Simulation summary

Compound; Space group; Case; Theory; Remark; Result; expt.
Nb3TiCN3; No. 160; -; SevenNet-0 (machine-learned potential); -; incompressibility 284 GPa; -
CaSr2O3 (10-10) surface; No. 164; 6.1 Å thick layer; DFT-PBEsol; -; conduction band minimum below the vacuum level 2.10 eV; -
Rb2NaRhBr6; P-3m1; -; r2SCAN+SOC; doubtful: it includes the strain energy of another functional's geometry; E_f -1.51 eV per atom; -
Zn2HgBeS4 (11-20) surface; No. 160; 7.5 Å thick layer; DFT-PBEsol; -; γ_surf 0.32 J m-2; -
Zr3CuP; Cmcm; -; DFT-PBEsol; -; density of states within about 0.4 eV of the Fermi energy 0.830 states/eV per atom; -
AuPt2La2; No. 127; neutral hydrogen interstitial, 30-atom supercell; DFT-r2SCAN; -; maximum host-atom displacement Δr_max 0.100 Å; -
GeSi2C2Sn; No. 186; -; DFT-r2SCAN; -; density of states within about 0.4 eV of the Fermi energy 0.122 states/eV per atom; -
Ti2ZnGe3; Amm2; (010) surface, 7.3 Å film; DFT-r2SCAN; doubtful: the cells may differ in a second way, such as a distortion that only some of them made, so their differences needn't come from the stated change; density of states within about 0.2 eV of the Fermi energy 0.610 states/eV per atom; -
LiTl2TiCl6; P-3m1; (10-10) surface, 11.9 Å film; DFT-PBEsol; -; calculated band-gap energy 0.00 eV; -
Pd2Te; I4/mmm; (001) surface, 12.3 Å film; DFT-r2SCAN; -; work function Φ 4.33 eV; -
BiAlSr2O6 (100) surface; No. 87; 5.6 Å thick layer; DFT-HSE06; -; calculated minimum direct band gap 2.567 eV; -
W2O3Br4; C2/m; -; r2SCAN+rVV10; -; calculated band-gap energy 0.00 eV; -
Ir5WTi6; No. 65; neutral missing iridium atom (site 2 of 3), 36-site supercell, all Δμ = 0 relative to the elemental phases; PET-OMat-S (machine-learned potential); -; defect formation enthalpy ΔHf 2.26 eV; -
TaNb2AsP2; Imm2; neutral Ta vacancy (next to 6 P), 48-atom cell, from the pure elements; DFT-HSE06; doubtful: it includes the strain energy of another functional's geometry; defect formation enthalpy ΔHf 5.17 eV; -
Ga2ZnPdSc4; -; (11-20)-oriented film, roughly 9 Å in thickness, corresponding to a {110} face of the cubic parent; DFT-PBEsol; -; density of states within about 0.2 eV of the Fermi energy 0.875 states/eV per atom; -
K3Na2I5; Immm; (010) surface, 3.4 Å film; DFT-r2SCAN; -; conduction band minimum below the vacuum level 1.36 eV; -
Zn3MgSSe3 (010) surface; No. 8; 8.0 Å thick layer; r2SCAN+D4; -; calculated band-gap energy 2.94 eV; -
manganese fluorotitanate (MnTiF6); No. 225; chlorine-on-fluorine substitution, site fraction 1/24; BEEF-vdW; -; "net μ_spin per cell 20 Bohr magnetons; largest single-site spin moment (m_max) 4.590 Bohr magnetons"; -
Fe12Ga2SiGe; I4/mmm; -; DFT-PBEsol; doubtful: differences from other cells or methods may come from unequal k-meshes, smearings or other settings; "magnetocrystalline anisotropy K per atom (K > 0 for an easy axis) -0.002 meV/atom; E_MCA/V (easy axis positive) -0.032 MJ/m³"; -
GaInSc4N2; No. 187; -; DFT (LDA); -; density of states within about 0.4 eV of the Fermi energy 0.537 states/eV per atom; -
VCl2I; No. 63; -; DFT-r2SCAN; -; "density of states within about 0.4 eV of the Fermi energy 0.403 states/eV per atom; spin polarisation of the electronic states near the Fermi level 99.64 %; largest single-site spin moment (m_max) 1.870 Bohr magnetons"; -
ScInO3 (11-20) surface; No. 160; 3.4 Å thick layer; DFT-PBEsol; -; conduction band minimum below the vacuum level 3.60 eV; -
Sn3CdSe4; No. 166; neutral tin-on-selenium antisite (next to 6 Sn), 32-site supercell, all Δμ = 0 relative to the elemental phases; DFT-r2SCAN; doubtful; defect formation enthalpy ΔHf 1.89 eV; -
Sc2InSe; P63/mmc; -; r2SCAN+SOC; doubtful: it includes the strain energy of another functional's geometry; E_f -1.15 eV per atom; -
Pd9Hf2Mg; No. 123; -; TASK; -; density of states within about 0.4 eV of the Fermi energy 0.437 states/eV per atom; -
NiMnF6 (11-20) surface; No. 148; 12.4 Å thick layer; DFT-r2SCAN; -; "avg. NN distance rNN 1.814 Å; distance between the top and bottom atomic planes of the slab 12.22 Å; minimum interatomic distance 1.718 Å"; -
VMo3S3Te5; No. 1; bismuth-on-molybdenum substitution (site 1 of 3), site fraction 1/6; r2SCAN+SOC; -; density of states within about 0.4 eV of the Fermi energy 0.472 states/eV per atom; -
Sr2ZnPAs; -; (100) film, about 14 Å thick (on the ordered crystal's own axes), with Sb for the outermost P; DFT-PBEsol; -; "avg. NN distance rNN 2.689 Å; thickness excluding van der Waals radii 13.47 Å; distance from a substituted site to the nearest host atom in the film 2.607 Å"; -
Nb3CN2 (010) surface; No. 4; 15.6 Å thick layer; DFT-PBEsol; -; work function Φ 3.51 eV; -
SnAuPdSb; -; (11-20)-oriented film, ≈8 Å thick, Sn → Pb substitution at the outermost Sn sites; DFT-PBEsol; -; "avg. NN distance rNN 2.703 Å; thickness excluding van der Waals radii 6.605 Å; distance from a substituted site to the nearest host atom in the film 2.890 Å"; -
stannite-type CZGeSe; -; chromium-on-germanium substitution, site fraction 1/4; DFT-HSE06; -; "calculated maximum bandgap in the neighbourhood of the Fermi energy 0.513 eV; calculated energy gap between occupied and unoccupied states 0.513 eV; net μ_spin per cell 2 Bohr magnetons; largest single-site spin moment (m_max) 2.857 Bohr magnetons"; undoped Cu2ZnGeSe4 (phase not stated): band gap 1.63 eV (direct)
2H delafossite copper aluminum dioxide; -; arsenic-on-oxygen substitution, site fraction 1/16; DFT-r2SCAN; -; "net μ_spin per cell 1 Bohr magnetons; largest single-site spin moment (m_max) 0.205 Bohr magnetons"; -